Computed values

When neutral interstitial tin in SnSi₄ (space group Cm) (30-atom simulation cell, Si-rich chemical potentials) is calculated with PBE, the energy of formation is 3.19 eV.
We ran r2SCAN on a neutral bismuth-on-antimony antisite (site 3 of 3) in BiSb₃Te₆ (space group Cm) (relative to the pure elements, supercell of 30 atoms) (remark: doubtful: it includes the strain energy of another functional's geometry) and found that its energy of formation is -0.24 eV.
We ran MACE-MPA-0 (machine-learned potential) on neutral interstitial oxygen in K₂TaNbO₆ (space group P4/mmm) (relative to the pure elements, supercell of 30 atoms) and found that its energy of formation is 4.05 eV.
When a neutral Te vacancy (next to 2 In and 1 Sb) in a sheet of InSbTe3 (20-atom cell, from the pure elements) is calculated with PET-MAD-S 1.6 (machine-learned potential), the energy of formation is 1.19 eV.
We ran PBE on a neutral antimony-on-tantalum antisite in half-Heusler TaRuSb (relative to the pure elements, supercell of 24 atoms) (remark: doubtful: it includes the strain energy of another functional's geometry) and found that its energy of formation is 1.59 eV.
We ran PBE on a neutral silicon-on-platinum antisite (site 1 of 2) in LaYPt₄Si₄ (space group Cmmm) (relative to the pure elements, supercell of 30 atoms) (remark: doubtful: it includes the strain energy of another functional's geometry) and found that its energy of formation is 1.18 eV.
When a neutral nickel vacancy in LiNiAl₂ (space group Fm3̄m) (relative to the pure elements, supercell of 32 atoms) is calculated with AM05 (remark: doubtful: it includes the strain energy of another functional's geometry), the energy of formation is 2.71 eV.
We ran PBEsol on a neutral hydrogen interstitial defect in Si₃Ge₃N₈ (space group R3) (relative to the pure elements, supercell of 28 atoms) and found that its energy of formation is 2.35 eV.
We ran SevenNet-l3i5+D3(BJ) (machine-learned potential) on a neutral magnesium vacancy (site 1 of 2) in Mg₄ZnO₅ (space group R3̄m) (relative to the pure elements, supercell of 40 atoms) and found that its energy of formation is 7.96 eV.
When a neutral Si vacancy in diamond cubic Si (space group Fd-3m) (32-atom cell, from the pure elements) is calculated with SCC-DFTB (tight binding) (remark: doubtful), the energy of formation is 4.49 eV. Experiment gives Si (Fd-3m) a vacancy formation energy of 3.6 eV (error 0.5 eV).
When a neutral indium vacancy in Al₃InSb₄ (space group P4̄3m) (relative to the pure elements, supercell of 32 atoms) is calculated with PBEsol, the energy of formation is 2.10 eV.
We ran PBE on a neutral antimony-on-yttrium antisite in YPtSb (space group F4̄3m) (relative to the pure elements, supercell of 24 atoms) (remark: doubtful: it includes the strain energy of another functional's geometry) and found that its energy of formation is 3.45 eV.
When a neutral tantalum-on-zirconium antisite in TaZrCu (space group I4mm) (relative to the pure elements, supercell of 27 atoms) is calculated with PBEsol, the energy of formation is 0.31 eV.
When a neutral silicon vacancy (site 5 of 9) in GeSi₉ (space group Cm) (30-atom simulation cell, Si-rich chemical potentials) is calculated with PET-OMAD-S (machine-learned potential), the energy of formation is 3.05 eV.
We ran SevenNet-0 (machine-learned potential) on a neutral oxygen vacancy (site 4 of 8) in SiO₂ (space group P1) (24-atom simulation cell, O-rich chemical potentials) and found that its energy of formation is 5.71 eV.
When a neutral H interstitial in AlTaO4 (space group Pbcn) (48-atom cell, from the pure elements) is calculated with r2SCAN, the energy of formation is 1.61 eV.